DFT results

Task: estimate the HSE06 result for Cs2CO3 in Pnma.
Answer: calculated VBM–CBM gap 4.78 eV

Task: estimate the r2SCAN result for the Co-Ni-Pd compound CoNi5Pd2 in Immm.
Answer: magnitude of the Pd quadrupole coupling constant 72.9 MHz and highest pure quadrupole resonance frequency of palladium 21.8 MHz

Task: estimate the r2SCAN result for the La-Ni-In compound LaNi2In5 in Immm.
Answer: electric field gradient (EFG) Vzz at lanthanum nuclei 9.15 ×10²¹ V/m², lanthanum electric field gradient (EFG) asymmetry parameter 0.17, magnitude of the La quadrupole coupling constant 45.6 MHz, highest pure quadrupole resonance frequency of lanthanum 9.74 MHz, electric field gradient (EFG) Vzz at nickel nuclei 0.56 ×10²¹ V/m² and nickel electric field gradient (EFG) asymmetry parameter 0.86

Task: estimate the r2SCAN+rVV10 result for Tl2MnSb2S6 in C2/m.
Answer: maximum ρλ over the transport axes 56.0 ×10⁻¹⁶ Ω m² and transport spin polarisation 44 %

Task: estimate the r2SCAN+rVV10 result for C15H12AgF3N4O3S in P-1.
Answer: 2p orbital population per F atom (occupied states) 5.1 and fluorine 2p band centre (filled states only, valence band top at zero) -6.71 eV

Q: What does r2SCAN give for the calcium magnesium scandium sulfide Ca2MgScS4 in P2/m?
A: The magnitude of the Sc quadrupole coupling constant is 3.36 MHz and the highest pure quadrupole resonance frequency of scandium is 0.699 MHz.

Task: estimate the r2SCAN result for V2Ru5Rh in I4/mmm (remark: metallic, and in good metals electrons carry most of the heat).
Answer: bulk/shear modulus ratio 2.04, longitudinal wave speed cL 6.70 km/s, transverse sound velocity 3.65 km/s, average acoustic velocity 4.07 km/s, Debye temperature 510 K and lower limit of lattice thermal conductivity 1.4 W/mK

Q: What does r2SCAN+rVV10 shifted to the HSE06 gap give for the lithium palladium chloride LiPdCl4 in P2_1/c?
A: The refractive index along the c axis at 589 nm is 2.50, the n(589 nm) for E ⊥ bc is 2.66 and the nb(589 nm) is 4.56.